Calculated properties

crystal, space group, method, birefringence, refractive index
orthorhombic Th7CeO16, #69, "r2SCAN, of the electrons alone, at long wavelengths", 0.001, 2.197
monoclinic ZrSc2O5, #15, "r2SCAN, of the electrons alone, at long wavelengths", 0.112, 2.087